Computed values

Cd2Zn2Se3Te in R3m
functional: Stillinger-Weber (force field)
remark: without LO-TO splitting
highest zone-center phonon frequency: 307 cm⁻¹

B20 CoSi, -1.2% uniaxial strain along [110]
functional: GFN1-xTB (tight binding)
volume: 11.4 Å³ per atom

Rh2Sn3Pb in Fmm2
functional: r²SCAN
remark: without LO-TO splitting
highest zone-center phonon frequency: 212 cm⁻¹

Ba2CdB2O6 in C2/m, +3% uniaxial strain along [010]
functional: r²SCAN
static dielectric constant: 13.0

AlB2-type ZrB2 in P6/mmm
functional: r²SCAN
lattice constant a: 3.167 Å
lattice constant c: 3.552 Å
density: 6.074 g/cm³
mean distance to the nearest neighbour: 2.069 Å
mean distance from B to its 3 nearest neighbours: 1.828 Å
experimental value: a = 3.16, c = 3.53 Å (AlB2 type, approximate), density 6.085 g/cm³ (theoretical density)

orthorhombic ordered LaCo$_{2}$Sb$_{1.5}$As$_{0.5}$ in Amm2
functional: WC
remark: doubtful: it includes the strain energy of another functional's geometry
formation energy: -0.48 eV per atom

orthorhombic Ba$_{2}$PbO$_{4}$ in Pbam
functional: r²SCAN
calculated smallest direct gap: 2.059 eV

CuSbN2 in I-42d
functional: PBEsol
shear modulus (Hill average): 41.54 GPa
Young's modulus (Hill average): 113.7 GPa
elastic constant C11: 167.5 GPa
elastic constant C12: 124.0 GPa
elastic constant C13: 127.8 GPa
elastic constant C33: 204.7 GPa

monoclinic Cs$_{2}$PbZn$_{2}$S$_{4}$ in C2/m
functional: M11
calculated smallest direct gap: 7.128 eV

cubic Tl$_{4}$AsBi$_{3}$ in P-43m
functional: SevenNet-0 (machine-learned potential)
longitudinal speed of sound in a polycrystal: 2.441 km/s
transverse speed of sound in a polycrystal: 0.996 km/s
elastic Debye temperature: 97.90 K

orthorhombic ScNi$_{4}$Pb in Cmmm
functional: HSE03
volume: 14.8 Å³ per atom

BaHfSiO5 in C2/c
functional: r2SCAN+D3(BJ)-ATM
mean electronic relative permittivity: 3.458
long-wavelength refractive index (mean over directions): 1.859

tetragonal Cu$_{2}$CdTiS$_{4}$ in I-42m, -1% uniaxial strain along [100]
functional: HSE06
calculated band gap: 1.75 eV

tetragonal BaSrCa$_{2}$Sb$_{2}$O in I4mm, -2.4% biaxial strain in the (001) plane
functional: HSE06
strain normal to the (001) plane: 1.954 %

monoclinic Hf$_{2}$N$_{2}$AtBr in C2/c
functional: vdW-DF2
mean electron effective mass: 0.51 electron masses

cubic K$_{3}$NbS$_{4}$ in I-43m
functional: AM05
mean electronic relative permittivity: 3.935
long-wavelength refractive index (mean over directions): 1.984
birefringence (extraordinary less ordinary index): 0.000